Computed values

Calculations on Ir3Si4 (space group Pnma) with r2SCAN+rVV10//rev-vdW-DF2 yield a formation energy of -0.69 eV/atom.
Calculations on an In atom (bonded to 5 O at 2.10 to 2.25 Å) in amorphous In-Ga-Zn oxide (In:Ga:Zn = 3:1:1) (defect-free, quenched sample 2) with HSE06 on r2SCAN geometries (remark: such values missed their lab check, which had only other elements; a learned potential made the glass) yield a quadrupole coupling C_Q of ¹¹⁵In of -182 MHz.
Calculations on the Si–N bond-breaking reaction of water, assisted by H3PO4, with the Si(OH)-NH corner unit of a silicon nitride model cage (Si4(NH)6, remaining corners bearing H) in aqueous medium (3 additional explicit water molecules, 1 M etchant, associative mechanism) with ωB97M-V/C-PCM//B3LYP-D4 (remark: this method missed its lab check; in ωB97M-V/SMD it lies below a neighboring minimum, so is no barrier from that side) yield a Gibbs energy of the sixth transition state relative to the separated reactants (Si-N breaks, 25 °C) of -7.5 kJ/mol.
Calculations on an O vacancy in amorphous In-Ga-Zn oxide (In:Ga:Zn = 4:2:3) (168-atom sample no. 6) with DD-PBE0 + transition-state theory with r2SCAN prefactors (remark: a learned potential made the glass; not checked against measurements; corrected for the glass's own relaxation) yield an activation energy of the defect's diffusivity (charge +2, 100 to 400 °C) of 1.24 eV and a log10 of the diffusivity's Arrhenius prefactor in cm²/s (charge +2, 100 to 400 °C) of -0.8.
Calculations on a Zn atom (bonded to 4 O and 1 H; to 5 O without the defect; 1.86 Å from the defect) at an O vacancy holding one H (charge +1; as H on metal; the missing O was bonded to 1 In, 1 Ga and 1 Zn; nearest metals Ga at 1.7 Å, Zn at 1.9 Å, In at 2.9 Å, Zn at 3.5 Å and Ga at 3.5 Å) in a-InGaZnO (In:Ga:Zn = 1:2:1) with DFT (r2SCAN) (remark: such values missed their lab check; a learned potential made the glass; includes a lasting rearrangement of the glass) yield a quadrupole coupling C_Q of ⁶⁷Zn of 13.1 MHz and a field-gradient asymmetry η of 0.57.
With DD-r2SCAN, we obtain for As on Ge's site next to P on Ge's site in diamond-cubic Ge (space group Fd-3m) (in its lowest form at each charge) (remark: the pair may not be bound) a relaxation volume (charge +1, Fermi level at the valence band top) of 2.3 Å³, a relaxation volume (charge +1, Fermi level at the conduction band bottom) of 10.0 Å³, a slope of the formation energy with tensile biaxial strain in the (001) plane (charge +1, Fermi level at the valence band top) of -14 meV/%, a slope of the formation energy with tensile strain under uniaxial stress along [110] (charge +1, Fermi level at the valence band top, minimum over orientations) of -40 meV/% and a slope of the formation energy with tensile strain under uniaxial stress along [110] (charge +1, Fermi level at the valence band top, maximum over orientations) of 26 meV/%.
With DFT (r2SCAN), we obtain for a Zn atom (bonded to 4 O at 1.88 to 2.00 Å) in reduced-density amorphous InGaZnO4 (ρ = 5.24 g cm⁻³) (defect-free quenched configuration #1) (remark: such values missed their lab check; a learned potential made the glass) a quadrupole coupling C_Q of ⁶⁷Zn of -16.1 MHz and a field-gradient asymmetry η of 0.24.
With harmonic transition-state theory on rev-vdW-DF2, we obtain for the reaction RhCl(PF3)2* → RhCl(PF3)* + PF3* on Rh(111) (remark: this method missed its lab check on barriers; it probably has a faster way to split) a log10 of the forward rate constant in s⁻¹ (200 °C) of 11.8, a log10 of the forward rate constant in s⁻¹ (300 °C) of 12.0, a log10 of the forward rate constant in s⁻¹ (400 °C) of 12.2, a log10 of the backward rate constant in s⁻¹ (300 °C, per site at unit coverages) of 8.3 and a log10 of the reaction probability per collision from the gas (300 °C) of 0.0.
With ωB97M-V/SMD//B3LYP-D4, we obtain for TS2 of aqueous Si-N scission by OH⁻ (silicon nitride modeled as the cluster Si(NH2)2F-NHSiH3) (2 further explicit waters, etchant at 1 mol/L, associative path; at this point: H transfer) a Si-N Wiberg bond order (bond to the leaving group) of 0.46, an intrinsic atomic orbital charge on the central Si of 1.78 e and an intrinsic atomic orbital charge on the leaving N of -1.03 e.
With HSE06 (relaxed in HSE06) + transition-state theory with r2SCAN prefactors, we obtain for H_i defect in amorphous In-Zn oxide, cation ratio In:Zn = 1:3 (sample #2, 153 atoms) (remark: a learned potential made the glass; the activation energy is too high, to judge by measurements) an activation energy of the defect's diffusivity (charge +1, 100 to 400 °C) of 1.51 eV and a log10 of the diffusivity's Arrhenius prefactor in cm²/s (charge +1, 100 to 400 °C) of -0.4.
With HSE06 on r2SCAN geometries, we obtain for Si (Fd-3m) with In on 1.56% of the Si sites (7.7×10²⁰ cm⁻³) (periodic array of neutral dopants, at the undoped r2SCAN lattice, no spin-orbit coupling) (remark: not checked against measurements) a Fermi level below the valence band edge (undoped host with as many holes in jellium) of 0.259 eV.
With LAK + defect scattering theory, we obtain for off-center substitutional H at the Pt site in platinum monosilicide (space group Pnma) (remark: not checked against measurements; the crystal distorts easily, so it may depend on the cell; may depend on the cell's size) a residual resistivity in the dilute limit (averaged over directions) of 38.6 μΩ cm per at.%.